Computed values

When Mo on Nb's site in Nb [Im-3m] is calculated with DFT-r2SCAN, the q_Bader(Mo) is -0.75 e, the Mo magnetic moment is 0.0 μ_B, the defect relaxation volume is -2.7 Å3 and the closest Mo-Nb contact is 2.81 angstrom.
We ran r2SCAN on r2SCAN+rVV10 geometries on a surface Mo atom (bonded to 2 O and 10 Mo, and to N of the adsorbate; 1.0 Å below the adsorbate-free surface's top heavy atom) beside reacted ZrCp(NMe2)3 (split into C9H17N2Zr (on Mo and O) and C2H6N (on Mo)) on Mo(110), with half a layer of O in threefold hollows (2×1) (coverage 0.89 per nm²) (remark: other products may be lower) and found that its net Bader charge of the molybdenum atom in the ground state is 0.81 e and its Bader charge of Mo with the core hole (hole charge included) is 0.35 e.
When one Mo atom on free-standing monolayer 1H-TaS2 with O in place of one S of the upper face (where it lands from below) is calculated with rev-vdW-DF2, the net atomic charge of Mo from Bader analysis is 0.71 e, the Hirshfeld moment on Mo is 0.00 μ_B, the total magnetic moment is 0 μ_B, the shortest Mo–S distance d_min is 2.24 angstrom and the shortest Mo–Ta distance d_min is 2.64 angstrom.
We ran r2SCAN on r2SCAN+rVV10 geometries on a Mo atom (bonded to 2 O and 2 Cl, and to O of the surface) of intact adsorbed MoO2Cl2 on Ru(0001) with one hcp-bound O atom per four top-layer Ru atoms (2×2 periodicity) (coverage 0.99 per nm²) (remark: at best metastable, as a reacted form is lower) and found that its net Bader charge of the molybdenum atom in the ground state is 2.26 e, its Bader charge of Mo with the core hole (hole charge included) is 1.86 e, its on-site spin magnetic moment μs of Mo (ground state, no core hole) is 0.72 μ_B, its local spin moment of Mo in the presence of the core hole is 0.00 μ_B and its Bader electrons gained by the adsorbate upon core-hole creation (overestimates the charge transfer) is 1.11.